Relaxed structures from a DFT study of Cd on Zn's site at the threading screw (c-type) dislocation in ZnO (P63mc)

They can include metastable forms and reference structures, such as a clean host or a free molecule. Learned potentials proposed many of the starting structures, and made any amorphous part.

The defect in the dipole's cell (CdO336Zn335, charge -2), relaxed in r2SCAN:
672
Lattice="17.7143 -19.567 2.6031 20.9673 19.567 -2.603 0 0 10.4225" pbc="T T T"
O 27.648 12.125 -1.48
O 18.049 12.105 -1.394
O 16.466 14.869 -1.393
O 21.234 12.128 -1.257
O 24.446 12.131 -1.287
Zn 14.755 10.245 -1.069
O 19.619 14.96 -1.143
O 22.839 14.952 -1.088
Zn 16.394 7.483 -0.857
Zn 27.697 10.245 -0.903
Zn 16.377 12.989 -0.852
Zn 26.084 7.44 -0.774
Zn 18.004 10.238 -0.79
O 21.221 17.763 -0.814
Zn 19.611 7.439 -0.668
Zn 21.228 10.247 -0.671
Zn 24.464 10.248 -0.709
Zn 26.088 13.044 -0.693
Zn 17.99 4.654 -0.583
Zn 22.852 7.444 -0.641
Zn 22.844 13.046 -0.584
Zn 19.605 13.054 -0.639
Zn 24.486 4.641 -0.542
Zn 21.232 4.655 -0.483
Zn 17.959 15.841 -0.526
Zn 21.217 15.836 -0.385
Zn 19.621 1.881 -0.241
Zn 22.863 1.875 -0.237
O 35.627 1.867 -0.228
O 5.122 4.647 -0.1
Zn 1.869 0.898 0.115
Zn 5.111 0.888 0.109
O 32.315 1.878 0.089
O 8.299 4.77 0.092
Zn 14.588 -0.884 0.182
Zn 27.592 -0.862 0.194
Zn 8.311 0.845 0.198
Zn 37.295 0.892 0.168
O 9.766 2.126 0.176
Zn 33.97 0.868 0.306
O 34.038 4.661 0.256
O 9.989 7.452 0.42
Zn 16.342 -3.659 0.52
Zn 26.047 -3.671 0.523
Zn 6.724 3.661 0.51
O 11.452 -4.642 0.623
O 11.645 4.646 0.605
O 11.592 10.249 0.561
O 30.966 -4.657 0.668
Zn 30.807 -1.535 0.746
O 30.816 4.661 0.72
Zn 11.538 1.537 0.753
O 13.214 7.465 0.784
Zn 27.599 -6.592 0.931
Zn 13.125 -3.581 0.861
Zn 9.828 3.92 0.931
Zn 8.278 6.574 0.862
O 29.242 7.454 0.926
O 14.81 10.274 0.912
Zn 29.145 -3.941 0.958
Zn 32.491 3.599 0.971
O 8.277 -4.613 1.098
O 13.444 1.996 1.078
O 14.834 4.698 1.136
O 16.427 7.472 1.122
O 27.631 10.247 1.075
O 16.406 13.102 1.121
O 32.753 -1.975 1.2
O 9.954 -1.714 1.209
O 29.235 1.789 1.229
O 27.61 4.64 1.171
Zn 11.54 6.524 1.218
O 26.023 7.448 1.203
O 18.023 10.28 1.187
Zn 11.564 -6.493 1.251
Zn 30.865 -6.523 1.313
O 19.613 7.44 1.31
O 22.824 7.445 1.339
O 21.221 10.27 1.307
O 24.427 10.274 1.27
O 19.619 13.103 1.34
O 26.037 13.091 1.288
Zn 9.95 -9.318 1.393
O 5.097 -4.615 1.416
O 17.993 4.613 1.397
O 24.432 4.622 1.441
Zn 30.923 6.508 1.365
Zn 13.14 9.339 1.381
O 22.825 13.087 1.394
Zn 9.97 -3.689 1.515
O 21.211 4.62 1.497
Zn 29.304 9.319 1.549
Zn 14.736 12.143 1.541
O 17.991 15.923 1.452
Zn 8.348 -6.509 1.623
O 6.709 -1.81 1.59
O 26.027 1.822 1.612
Zn 29.309 3.744 1.589
O 21.213 15.893 1.592
Zn 32.478 -3.829 1.708
O 35.696 -1.774 1.75
O 16.352 1.771 1.659
O 19.585 1.808 1.74
O 22.819 1.813 1.745
Zn 13.148 3.827 1.655
Zn 27.689 6.529 1.718
Zn 14.755 6.588 1.653
Zn 16.366 9.352 1.703
O 3.494 -1.809 1.756
Zn 26.061 9.315 1.812
Zn 17.972 12.143 1.837
Zn 27.664 12.084 1.76
Zn 16.294 14.969 1.807
Zn 17.972 6.521 1.902
Zn 19.595 9.323 1.894
Zn 22.832 9.324 1.933
Zn 24.449 12.124 1.945
Zn 6.756 -3.74 2.014
Zn 16.335 3.723 1.992
Zn 21.214 6.525 2.009
Zn 24.453 6.523 1.954
Zn 21.206 12.126 1.974
O 17.916 -0.993 2.079
O 21.179 -0.979 2.064
O 24.415 -0.982 2.087
O 1.868 0.981 2.098
O 5.131 0.984 2.097
Zn 26.084 3.745 2.052
Zn 19.563 14.932 2.089
Zn 22.824 14.911 2.143
Zn 3.502 -3.735 2.186
O 14.557 -1.049 2.215
O 27.575 -0.999 2.183
Zn 30.438 0.778 2.232
O 8.356 1.015 2.199
O 37.282 0.993 2.151
Zn 19.583 3.735 2.174
Zn 22.832 3.735 2.186
Zn 8.266 -0.925 2.281
Zn 11.069 -0.64 2.257
Zn 27.594 0.939 2.298
Zn 14.631 0.959 2.283
O 33.937 1.033 2.325
O 19.569 -3.755 2.36
O 22.818 -3.758 2.374
Zn 33.971 -0.987 2.419
Zn 17.958 0.947 2.45
Zn 21.189 17.692 2.407
O 19.582 -14.919 2.454
O 16.319 -3.754 2.498
O 26.064 -3.765 2.518
Zn 1.879 -0.95 2.508
Zn 5.122 -0.958 2.454
Zn 37.308 -0.949 2.521
Zn 21.202 0.95 2.478
Zn 24.442 0.956 2.452
O 6.75 3.756 2.5
O 16.317 -14.918 2.554
O 17.961 -12.134 2.644
O 21.205 -12.125 2.61
O 19.583 -9.33 2.644
O 17.963 -6.531 2.611
O 21.198 -6.534 2.552
O 24.445 -6.545 2.646
O 30.649 -1.049 2.57
O 24.42 -12.088 2.727
O 22.814 -9.315 2.673
O 11.549 1.125 2.701
O 14.721 -12.113 2.835
O 16.352 -9.338 2.764
O 14.725 -6.571 2.82
O 13.076 -3.797 2.849
Zn 16.285 -1.806 2.848
Zn 19.553 -1.831 2.792
Zn 22.791 -1.834 2.806
Zn 3.498 1.825 2.82
O 8.348 6.567 2.838
O 26.065 -9.347 2.86
O 27.666 -6.579 2.908
O 29.259 -3.863 2.915
Zn 25.977 -1.835 2.932
Zn 6.719 1.824 2.923
Zn 35.658 1.799 2.946
O 9.951 3.85 2.883
Zn 17.967 -15.887 3.033
Zn 21.203 -15.893 3.007
O 13.105 -9.316 3.029
O 32.438 3.784 2.96
O 9.991 9.319 3.017
O 11.477 -12.107 3.142
Zn 17.968 -4.623 3.119
Zn 21.189 -4.629 3.056
Zn 24.411 -4.637 3.132
Zn 5.1 4.629 3.122
Zn 14.736 -15.907 3.212
Zn 19.592 -13.09 3.196
Zn 22.806 -13.09 3.24
Zn 19.59 -7.447 3.23
O 11.491 -6.507 3.231
Zn 29.017 -1.93 3.161
Zn 9.822 1.918 3.226
O 11.602 6.497 3.201
Zn 16.367 -13.091 3.305
Zn 17.99 -10.279 3.311
Zn 21.198 -10.268 3.271
Zn 22.799 -7.435 3.254
O 30.914 -6.512 3.296
Zn 14.772 -4.671 3.32
O 30.85 6.508 3.346
Zn 24.394 -10.24 3.389
O 9.884 -9.308 3.372
Zn 16.391 -7.46 3.356
Zn 25.998 -7.469 3.438
Zn 27.564 -4.688 3.433
Zn 13.19 -1.934 3.409
Zn 8.255 4.681 3.398
Zn 34.137 4.665 3.421
O 13.209 9.295 3.361
Zn 14.77 -10.258 3.5
O 9.765 -3.838 3.485
Zn 32.582 1.917 3.513
O 29.246 9.313 3.529
O 14.82 12.114 3.518
Zn 13.149 -13.069 3.557
Zn 27.639 -10.245 3.642
O 8.249 -6.547 3.604
O 13.145 3.588 3.623
O 29.151 3.804 3.57
O 14.791 6.461 3.627
Zn 9.927 7.449 3.638
Zn 13.167 -7.448 3.655
Zn 29.238 -7.44 3.745
O 32.469 -3.652 3.655
O 27.615 6.539 3.699
O 16.412 9.29 3.68
O 27.631 12.108 3.738
Zn 11.555 -10.258 3.808
Zn 11.544 -4.62 3.822
O 26.024 9.319 3.79
Zn 11.543 10.265 3.795
O 18.028 12.116 3.812
O 16.438 14.954 3.785
Zn 30.801 -4.645 3.91
Zn 11.479 4.642 3.858
Zn 30.914 4.622 3.926
O 18.004 6.466 3.88
O 24.426 6.477 3.935
O 19.623 9.292 3.871
O 22.83 9.303 3.912
O 24.44 12.141 3.924
Zn 9.95 -7.452 4.021
O 6.676 -3.649 4.004
O 11.342 -1.375 3.972
O 16.376 3.647 3.97
O 26.034 3.647 4.041
O 21.219 6.481 3.986
Zn 13.125 7.444 4.032
O 21.229 12.124 3.954
O 30.761 1.251 4.052
Zn 29.308 7.445 4.144
Zn 14.751 10.252 4.143
O 19.621 14.946 4.072
O 22.843 14.953 4.123
O 3.462 -3.675 4.165
O 19.595 3.676 4.152
O 22.816 3.673 4.166
O 8.174 -0.791 4.262
O 14.62 0.84 4.282
O 27.552 0.786 4.286
Zn 12.78 1.728 4.342
Zn 14.692 4.612 4.327
Zn 16.352 7.437 4.35
Zn 27.687 10.229 4.317
Zn 16.365 13.059 4.313
Zn 8.272 -4.761 4.382
Zn 9.554 -2.14 4.351
O 5.056 -0.879 4.433
O 33.994 -0.802 4.412
O 17.941 0.89 4.426
O 24.41 0.873 4.434
Zn 28.977 2.08 4.4
Zn 27.639 4.733 4.439
Zn 26.049 7.47 4.444
Zn 17.979 10.242 4.409
O 21.239 17.757 4.389
Cd 31.81 -1.585 4.475
O 1.847 -0.891 4.486
O 37.287 -0.885 4.496
O 21.191 0.891 4.457
Zn 19.587 7.438 4.538
Zn 21.213 10.243 4.539
Zn 24.448 10.261 4.504
Zn 26.082 13.054 4.519
Zn 5.1 -4.654 4.642
Zn 17.942 4.64 4.63
Zn 22.831 7.447 4.572
Zn 19.595 13.041 4.571
Zn 22.836 13.048 4.628
Zn 24.448 4.647 4.669
Zn 21.203 4.654 4.727
Zn 17.969 15.828 4.684
O 16.351 -1.876 4.836
O 19.596 -1.876 4.773
O 22.858 -1.881 4.788
O 3.522 1.873 4.801
Zn 16.246 1.856 4.791
Zn 21.22 15.832 4.819
Zn 6.675 -1.872 4.912
O 26.159 -1.875 4.914
Zn 35.588 -1.849 4.882
O 6.816 1.862 4.907
Zn 26.033 1.86 4.92
O 35.704 1.895 4.934
O 17.961 -15.811 5.013
O 21.213 -15.817 4.987
O 21.219 -4.652 5.036
Zn 3.466 -1.881 4.992
Zn 19.558 1.875 4.962
Zn 22.81 1.874 4.98
O 24.486 -4.654 5.116
O 17.965 -4.649 5.098
O 29.501 -1.912 5.111
O 5.152 4.64 5.104
O 14.71 -15.817 5.19
O 19.596 -13.038 5.174
O 22.833 -13.032 5.22
O 21.216 -10.239 5.249
O 19.595 -7.445 5.209
O 22.842 -7.435 5.233
O 10.145 1.88 5.157
O 16.347 -13.037 5.284
O 17.985 -10.258 5.288
O 16.381 -7.483 5.333
O 14.789 -4.77 5.299
Zn 17.98 -0.887 5.301
Zn 21.223 -0.9 5.294
Zn 24.484 -0.899 5.322
Zn 1.892 0.898 5.326
Zn 5.151 0.89 5.325
Zn 17.96 -17.736 5.447
O 24.45 -10.227 5.365
O 26.086 -7.455 5.414
O 27.745 -4.663 5.405
O 13.325 -2.122 5.382
Zn 27.84 -0.901 5.405
Zn 14.78 -0.842 5.4
Zn 8.492 0.884 5.403
Zn 37.333 0.89 5.372
O 8.408 4.649 5.367
O 34.143 4.786 5.401
O 13.112 -13 5.532
O 14.733 -10.23 5.478
Zn 34.144 0.856 5.525
O 32.675 2.143 5.494
O 13.101 -7.453 5.638
Zn 19.6 -3.676 5.594
Zn 22.838 -3.685 5.603
O 10.003 7.443 5.618
Zn 19.593 -14.942 5.686
O 29.343 -7.452 5.726
Zn 16.365 -3.66 5.71
Zn 6.745 3.659 5.74
Zn 16.365 -14.947 5.79
Zn 21.204 -12.119 5.842
O 11.495 -10.252 5.789
Zn 17.995 -6.478 5.838
Zn 21.21 -6.479 5.787
O 11.445 -4.641 5.819
Zn 26.075 -3.673 5.758
O 11.634 4.644 5.831
O 11.597 10.242 5.774
Zn 17.993 -12.138 5.877
Zn 19.601 -9.301 5.877
Zn 22.809 -9.286 5.912
Zn 24.439 -6.478 5.884
O 30.996 -4.628 5.901
O 30.802 4.654 5.923
Zn 24.398 -12.098 5.974
Zn 16.403 -9.331 5.999
O 9.878 -7.457 6.003
Zn 11.552 -1.53 5.963
O 13.203 7.442 6.008
Zn 14.784 -12.113 6.055
Zn 26.038 -9.308 6.091
Zn 14.812 -6.572 6.072
Zn 27.663 -6.497 6.127
Zn 13.264 -3.915 6.139
Zn 29.298 -3.606 6.102
Zn 30.928 1.566 6.086
Zn 9.961 3.585 6.074
Zn 8.333 6.491 6.056
O 29.232 7.478 6.126
O 14.81 10.249 6.121
Zn 13.166 -9.322 6.259
O 9.646 -1.991 6.294
Zn 32.626 3.935 6.255
O 14.814 4.615 6.3
O 16.412 7.438 6.326
O 27.645 10.289 6.295
O 16.458 13.004 6.292
Zn 11.562 -12.128 6.385
Zn 11.553 -6.519 6.434
O 8.257 -4.691 6.356
O 13.137 1.719 6.41
O 29.021 1.982 6.354
O 27.603 4.697 6.416
O 26.018 7.476 6.422
O 18.034 10.232 6.387
Zn 30.863 -6.478 6.546
Zn 11.525 6.496 6.455
O 19.62 7.425 6.517
O 21.231 10.263 6.519
O 24.432 10.285 6.482
O 26.055 13.107 6.498
Zn 9.953 -9.329 6.601
O 5.097 -4.605 6.622
O 17.995 4.614 6.613
O 24.443 4.612 6.649
Zn 30.906 6.53 6.553
O 22.831 7.441 6.551
Zn 13.14 9.318 6.59
O 19.635 13.085 6.552
O 22.84 13.089 6.606
O 32.544 -1.689 6.674
Zn 13.12 3.694 6.718
O 21.223 4.613 6.707
Zn 14.754 12.119 6.733
O 18.042 15.917 6.674
Zn 32.475 -3.675 6.831
O 16.382 1.812 6.788
Zn 14.743 6.511 6.825
Zn 29.31 9.339 6.762
O 21.249 15.893 6.798
Zn 8.337 -6.58 6.873
Zn 9.945 -3.82 6.872
O 6.738 -1.766 6.884
O 35.754 -1.808 6.879
O 19.599 1.81 6.944
O 26.081 1.767 6.896
Zn 29.284 3.827 6.938
Zn 16.365 9.319 6.902
O 3.504 -1.804 6.974
O 22.841 1.802 6.962
Zn 27.683 6.582 6.957
Zn 26.074 9.347 7.028
Zn 17.973 6.522 7.11
Zn 19.612 9.303 7.105
Zn 22.845 9.321 7.144
Zn 18.016 12.078 7.05
Zn 16.458 14.792 7.06
Zn 6.756 -3.718 7.215
Zn 16.335 3.742 7.213
Zn 21.222 6.517 7.219
Zn 24.461 6.517 7.165
Zn 21.23 12.117 7.187
Zn 24.472 12.136 7.156
O 17.96 -0.983 7.289
O 21.224 -0.982 7.276
O 24.496 -0.999 7.303
O 1.89 0.982 7.309
O 5.163 0.996 7.309
Zn 26.094 3.717 7.251
Zn 19.62 14.91 7.299
O 17.976 -17.687 7.428
Zn 3.505 -3.731 7.403
O 27.865 -1.068 7.427
O 14.737 -1.01 7.4
O 37.311 0.989 7.361
O 8.525 1.051 7.437
Zn 19.59 3.735 7.378
Zn 22.844 3.728 7.4
Zn 22.86 14.913 7.354
Zn 8.462 -0.957 7.506
Zn 12.017 0.652 7.462
Zn 14.824 0.93 7.482
Zn 27.788 0.939 7.52
O 34.082 1.031 7.526
O 19.595 -3.751 7.574
O 22.847 -3.763 7.582
Zn 34.219 -0.918 7.611
Zn 17.971 0.959 7.646
Zn 21.261 17.685 7.628
O 19.603 -14.918 7.665
O 16.342 -3.752 7.701
O 26.1 -3.771 7.734
Zn 37.339 -0.954 7.719
Zn 1.889 -0.949 7.72
Zn 5.133 -0.945 7.679
Zn 31.442 -0.556 7.655
Zn 21.215 0.949 7.688
Zn 24.466 0.94 7.677
O 6.764 3.754 7.719
O 16.35 -14.905 7.77
O 21.225 -12.13 7.822
O 17.978 -6.53 7.818
O 21.214 -6.536 7.764
O 17.98 -12.127 7.856
O 24.462 -12.131 7.948
O 19.598 -9.33 7.855
O 22.834 -9.328 7.888
O 24.458 -6.54 7.862
O 11.545 -1.114 7.907
O 14.761 -12.066 8.033
O 16.371 -9.322 7.976
O 14.747 -6.559 8.049
Zn 19.595 -1.825 8.006
Zn 22.849 -1.837 8.008
Zn 3.523 1.83 8.027
O 8.36 6.569 8.031
O 26.074 -9.351 8.067
O 27.692 -6.587 8.099
O 13.142 -3.843 8.091
O 29.342 -3.827 8.086
Zn 16.373 -1.82 8.121
Zn 26.124 -1.821 8.069
O 30.888 1.178 8.058
Zn 6.797 1.806 8.072
O 10.01 3.8 8.062
Zn 17.987 -15.886 8.245
Zn 21.224 -15.891 8.217
O 13.109 -9.305 8.239
Zn 35.736 1.834 8.212
O 32.496 3.864 8.206
O 9.981 9.309 8.228
Zn 17.994 -4.624 8.32
Zn 21.216 -4.629 8.267
Zn 5.114 4.618 8.344
Zn 14.758 -15.891 8.404
Zn 19.607 -13.089 8.408
O 11.485 -12.094 8.368
Zn 19.604 -7.447 8.44
O 11.491 -6.488 8.417
Zn 24.444 -4.628 8.357
Zn 13.27 -1.911 8.427
O 11.599 6.507 8.436
Zn 16.382 -13.078 8.512
Zn 22.823 -13.098 8.454
Zn 18.003 -10.275 8.525
Zn 21.211 -10.271 8.482
Zn 22.817 -7.443 8.464
O 30.927 -6.515 8.527
Zn 8.313 4.67 8.535
O 30.846 6.51 8.534
Zn 24.417 -10.27 8.593
O 9.886 -9.281 8.582
Zn 16.414 -7.453 8.582
Zn 26.022 -7.466 8.634
Zn 14.838 -4.672 8.605
Zn 27.642 -4.682 8.579
Zn 29.215 -1.962 8.633
Zn 9.893 1.936 8.624
Zn 32.638 1.946 8.584
O 13.209 9.305 8.57
Zn 14.787 -10.223 8.716
O 13.324 3.841 8.689
Zn 34.202 4.689 8.71
O 29.25 9.306 8.74
O 14.831 12.104 8.717
Zn 13.201 -12.981 8.784
Zn 27.643 -10.26 8.848
O 8.302 -6.452 8.848
O 32.666 -3.854 8.801
O 9.949 -3.578 8.84
O 14.842 6.548 8.806
Zn 13.168 -7.434 8.855
O 29.281 3.621 8.907
O 27.653 6.477 8.932
Zn 9.922 7.443 8.859
O 16.432 9.32 8.883
Zn 11.555 -10.236 9.022
Zn 29.249 -7.444 8.959
Zn 11.545 4.621 9.03
O 26.043 9.302 9.004
Zn 11.535 10.246 9.004
Zn 11.615 -4.631 9.073
Zn 30.877 -4.622 9.095
O 18.023 6.478 9.092
O 24.444 6.472 9.144
O 19.639 9.289 9.084
O 22.84 9.301 9.123
O 6.717 -3.641 9.193
O 11.743 1.382 9.18
O 26.059 3.649 9.23
O 16.413 3.65 9.203
Zn 30.959 4.649 9.17
O 21.237 6.48 9.197
Zn 13.14 7.452 9.224
Zn 9.969 -7.429 9.254
O 31.062 -1.44 9.257
O 3.498 -3.674 9.381
O 19.627 3.676 9.358
O 22.843 3.675 9.378
Zn 29.318 7.442 9.372
Zn 8.404 -4.602 9.548
O 8.478 -0.837 9.504
O 14.91 0.793 9.464
O 27.78 0.827 9.518
Zn 6.741 -7.424 9.569
Zn 10.324 -1.72 9.563
O 34.255 -0.801 9.587
O 18.03 0.879 9.625
Zn 29.584 1.758 9.606
Zn 13.533 2.144 9.556
Zn 27.727 4.625 9.618
Zn 14.818 4.763 9.583
Zn 32.885 -2.162 9.683
O 1.906 -0.892 9.699
O 5.154 -0.888 9.655
O 37.378 -0.878 9.698
O 21.238 0.892 9.666
O 24.478 0.885 9.653
Zn 5.153 -4.635 9.855
Zn 6.851 -1.851 10.015
O 19.554 -1.876 9.987
O 22.804 -1.886 9.988
O 3.493 1.874 10.008
Zn 26.163 1.853 10.041
O 16.263 -1.862 10.105
O 26.025 -1.898 10.05
O 6.738 1.877 10.061
Zn 16.413 1.873 10.109
O 17.974 -15.811 10.226
O 21.223 -15.813 10.196
O 21.192 -4.653 10.247
Zn 3.539 -1.875 10.196
Zn 35.771 -1.88 10.201
O 24.446 -4.663 10.336
O 17.931 -4.643 10.302
O 14.726 -15.801 10.393
O 19.592 -13.033 10.386
O 22.829 -13.044 10.432
O 19.574 -7.44 10.42
O 22.819 -7.443 10.442
O 12.931 -1.879 10.36
O 16.35 -13.024 10.493
O 17.967 -10.24 10.503
O 21.204 -10.241 10.46
Zn 17.93 -0.89 10.517
Zn 21.184 -0.899 10.503
Zn 24.413 -0.895 10.523
O 24.43 -10.249 10.568
O 26.036 -7.507 10.612
O 16.337 -7.438 10.558
O 27.612 -4.802 10.556
O 14.676 -4.648 10.575
O 29.009 -2.173 10.585
Zn 17.986 -17.736 10.661
O 14.728 -10.218 10.693
O 13.13 -12.993 10.76
O 13.084 -7.442 10.835
Zn 19.575 -3.677 10.803
Zn 22.811 -3.683 10.815
Zn 19.605 -14.938 10.897
O 29.319 -7.468 10.944
Zn 16.385 -14.931 10.994
O 11.493 -10.243 10.999
Zn 21.195 -6.48 10.996
Zn 17.994 -12.122 11.088
Zn 21.206 -12.122 11.053
Zn 19.594 -9.296 11.088
Zn 22.802 -9.294 11.117
Zn 17.979 -6.469 11.056
Zn 24.42 -6.488 11.086
Zn 24.403 -12.121 11.172
Zn 16.388 -9.295 11.212
O 9.886 -7.443 11.229
Zn 14.799 -12.093 11.281
Zn 26.014 -9.346 11.303
Zn 14.754 -6.488 11.268
Zn 13.161 -9.303 11.472
Zn 11.558 -12.121 11.585
O 17.948 -17.69 12.642
